TiFeCoGa (space group F-43m), neutral Co-site vacancy (V_{Co}), 32-atom cell by MS-PBEl => density of states within about 0.4 eV of the Fermi level 0.341 states/eV per atom
Hf5Ga (space group Cmmm), Li atom occupying a Ga lattice site (Li_{Ga}), 1 in 6 by GGA-PBEsol => density of states within about 0.4 eV of the Fermi level 1.007 states/eV per atom
SrMg3Ag2 (space group P6/mmm), neutral Sr-site vacancy (V_{Sr}), 36-atom cell by HSE => density of states within about 0.4 eV of the Fermi level 0.432 states/eV per atom
Fe2Co5Ni3 (space group P3m1), Pt substituting for Co (site 5 of 5), 5% Pt by rMS-RPBEl => density of states within about 0.4 eV of the Fermi level 0.979 states/eV per atom, spin polarisation near the Fermi level -62.43 %, net spin moment of the cell 61.02 μB, largest spin moment on one atom 2.543 μB
SrCaPt8B2 (space group P6/mmm) by DFT-LDA => density of states within about 0.4 eV of the Fermi level 0.505 states/eV per atom
Nb6FeAs2 (space group P31m) by HSE => density of states within about 0.4 eV of the Fermi level 0.511 states/eV per atom
VPtGa (space group Cmcm), Mo substituting for V, 1 in 8 by GGA-PBEsol => density of states within about 0.4 eV of the Fermi level 0.882 states/eV per atom, spin polarisation near the Fermi level 5.53 %, net spin moment of the cell 0.576 μB, largest spin moment on one atom 1.445 μB
Ca5Ga2Al (space group Fmmm), Zn atom occupying a Ga lattice site (Zn_{Ga}), 1 in 8 by HSE12s => density of states within about 0.4 eV of the Fermi level 0.623 states/eV per atom